At the HISS level, a (010)-oriented Pb3CdSeTe3 surface (space group Amm2, no. 38) (17.6 Å slab) shows an ionisation energy of 5.0 eV.
At the HSE06+D3(BJ) level, a sheet of Ga6Se5S (space group Cm) (2 layers) (remark: doubtful) shows an ionisation energy of 6.1 eV.
At the r²SCAN level, the (010) surface of CuBiO2 (space group C2/m) (7.2 Å film) shows an ionisation energy of 4.5 eV.
According to r2SCAN+D3(BJ), the (11-20) surface of MgYCuP2 (space group P3m1) (4.0 Å film) has an ionisation energy of 4.2 eV.
At the PBEsol level, a (110)-oriented CuBiSF2 surface (space group Cmcm, no. 63) (11.0 Å slab) shows an ionisation energy of 5.6 eV.
At the HSE06 level, the (110) surface of HfTe4 (space group P4/mcc) (9.2 Å film) shows an ionisation energy of 5.2 eV.
At the PBEsol level, a (001)-oriented ordered Sc0.75Al0.25N surface (space group Pmmn, no. 59) (12.3 Å slab) shows an ionisation energy of 3.3 eV.
At the PBEsol level, a (100)-oriented NaAgF2 surface (space group C2/m, no. 12) (13.6 Å slab) shows an ionisation energy of 5.8 eV.
At the LDA level, a (100)-oriented ordered MgS0.5Se0.5 surface (space group Pmmn, no. 59) (9.4 Å slab) shows an ionisation energy of 5.2 eV.
At the HSE06+D3 level, a sheet of HBiSe2O6 (space group Cc, no. 9) (2-layer slab) (remark: doubtful) shows an ionisation energy of 6.7 eV.
At the TASK level, a sheet of ordered ZrSe1.5Te0.5 (space group Cm, no. 8) (1-layer) shows an ionisation energy of 5.3 eV.
According to vdW-DF2, the (100) surface of CdHg2Zn2Se5 (space group Imm2) (4.2 Å film) has an ionisation energy of 5.4 eV.
At the LDA level, a (10-10)-oriented beta-triberyllium dinitride surface (4.9 Å slab) shows an ionisation energy of 5.0 eV.
At the HSEsol level, the (010) surface of Hg3S2Te (space group Cc) (13.0 Å film) shows an ionisation energy of 5.7 eV.
According to HSE03, a sheet of MgMoF6 (space group C2/m, no. 12) (2-layer slab) has an ionisation energy of 7.5 eV.
According to LDA, a (010)-oriented ZnVO3 surface (space group Cmcm, no. 63) (20.3 Å slab) has an ionisation energy of 5.2 eV.